Simulation summary

With r2SCAN, we obtain for an In atom (with a share of the trapped electrons; neighbours O at 2.07, 2.18 and 2.38 Å; nearest metal Ga at 2.81 Å; 4.03 Å from the defect) at an O vacancy holding one H (charge -1; as H on metal; the missing O was bonded to 3 In and 1 Zn; nearest metals In at 2.1 Å, Zn at 2.3 Å, In at 2.5 Å, In at 2.8 Å and Ga at 3.0 Å) in non-crystalline InGaZnO4 (remark: such values missed their lab check, which had only other elements; a learned potential made the glass; it may ionize in a larger cell; metals trap two of the electrons, and in HSE06 such forms are almost never as stable as charge +1; includes a lasting rearrangement of the glass) a QCC C_Q for In-115 of -436 MHz and a η (EFG) of 0.47.